DFT results

NbTi₂Hf₂N₅ (space group R-3m), (0001) in-plane biaxial strain of +1.2% by r²SCAN+SOC → near-Fermi-level density of states (DOS, window half-width ≈ 0.2 eV) 0.357 states/eV per atom
Ca2AgAuAs2 (space group P-6m2) by DFT (LDA) → near-Fermi-level density of states (DOS, window half-width ≈ 0.2 eV) 0.034 states/eV per atom
Pt₂NbW (space group Cmmm) by rSCAN → near-Fermi-level density of states (DOS, window half-width ≈ 0.2 eV) 0.722 states/eV per atom, average vF 4.225 10⁵ m/s
MnCo3Pd (space group Imm2) by SCAN+rVV10 (remark: doubtful: the result may owe much to the strain of another method's geometry) → near-Fermi-level density of states (DOS, window half-width ≈ 0.2 eV) 0.701 states/eV per atom, spin polarization P close to the Fermi level -51.68 %, maximum site-projected spin moment 3.264 μB
TaCu5 (space group P-62m), +3% uniaxial strain along [0001] by WC → near-Fermi-level density of states (DOS, window half-width ≈ 0.2 eV) 0.381 states/eV per atom
VTiO₃ (space group Pm-3m) by SCAN (remark: not the ground state) → near-Fermi-level density of states (DOS, window half-width ≈ 0.2 eV) 0.641 states/eV per atom, spin polarization P close to the Fermi level 99.94 %, maximum site-projected spin moment 2.738 μB
AgV₇ (space group Im-3m) by DFT (LDA) → near-Fermi-level density of states (DOS, window half-width ≈ 0.2 eV) 1.267 states/eV per atom
rhombohedral elemental bismuth by DFT-PBEsol (remark: doubtful: the k-mesh, or the interpolation on it, may be too coarse) → near-Fermi-level density of states (DOS, window half-width ≈ 0.2 eV) 0.114 states/eV per atom
Pd3Cu2 (space group R-3m) by DFT-PBEsol → near-Fermi-level density of states (DOS, window half-width ≈ 0.2 eV) 1.008 states/eV per atom
Cr2B3 (space group Cmcm) by optB86b-vdW → near-Fermi-level density of states (DOS, window half-width ≈ 0.2 eV) 0.673 states/eV per atom
CuMo (space group Pm-3m) by DFT (LDA) → near-Fermi-level density of states (DOS, window half-width ≈ 0.2 eV) 1.171 states/eV per atom, average vF 4.353 10⁵ m/s
Tl₅Ag (space group P4/mmm) by WC → near-Fermi-level density of states (DOS, window half-width ≈ 0.2 eV) 0.497 states/eV per atom
Nb6GaGe (space group Pm-3) by DFT-HSE06 → near-Fermi-level density of states (DOS, window half-width ≈ 0.2 eV) 0.862 states/eV per atom
InCdN (space group P4/nmm) by DFT-HSE06 → near-Fermi-level density of states (DOS, window half-width ≈ 0.2 eV) 0.108 states/eV per atom
TiS (titanium monosulphide) (space group P-6m2), under biaxial strain of +2.4% in the (11-20) plane, other dimensions fixed by DFT (LDA) → near-Fermi-level density of states (DOS, window half-width ≈ 0.2 eV) 0.220 states/eV per atom, average vF 1.961 10⁵ m/s
Al₅IrCo₄ (space group P4/mmm) by DFT-r2SCAN (remark: doubtful: the cells may be in different spin or electronic states, so their differences needn't come from the stated change) → near-Fermi-level density of states (DOS, window half-width ≈ 0.2 eV) 0.278 states/eV per atom
VHf₃ (space group Cmcm) by DFT-r2SCAN → near-Fermi-level density of states (DOS, window half-width ≈ 0.2 eV) 1.166 states/eV per atom
Zr₂Ta₅ (space group I4/mmm) by DFT-PBEsol → near-Fermi-level density of states (DOS, window half-width ≈ 0.2 eV) 1.372 states/eV per atom
GaZnTiZr (space group I-4m2), (001) in-plane biaxial strain of -1.2% by AM05 → near-Fermi-level density of states (DOS, window half-width ≈ 0.2 eV) 0.805 states/eV per atom, average vF 3.285 10⁵ m/s
Sc₄CP₂ (space group I4/mmm) by DFT-PBEsol → near-Fermi-level density of states (DOS, window half-width ≈ 0.2 eV) 0.824 states/eV per atom, arithmetic mean of the Voigt and Reuss shear moduli 58.61 GPa, Hill Young's modulus EH 148.6 GPa, stiffness matrix element C11 229.2 GPa, stiffness matrix element C12 15.49 GPa, stiffness matrix element C13 58.41 GPa
Co3PtNi2 (space group P2/m), +2.25% uniaxial strain along [010], other dimensions held by DFT-r2SCAN → near-Fermi-level density of states (DOS, window half-width ≈ 0.2 eV) 0.774 states/eV per atom, spin polarization P close to the Fermi level -64.47 %, maximum site-projected spin moment 2.082 μB, strain energy per atom 7.743 meV/atom, axial stress under uniaxial loading (tensile positive) 9.033 GPa
Ta₂SnSe₄ (space group C2/m) by DFT-PBEsol → near-Fermi-level density of states (DOS, window half-width ≈ 0.2 eV) 0.424 states/eV per atom
Pt3CuAl4 (space group Pmmm) by DFT-r2SCAN → near-Fermi-level density of states (DOS, window half-width ≈ 0.2 eV) 0.236 states/eV per atom
AlAsS2 (space group P2/c), at 6 GPa by DFT-r2SCAN → near-Fermi-level density of states (DOS, window half-width ≈ 0.2 eV) 0.147 states/eV per atom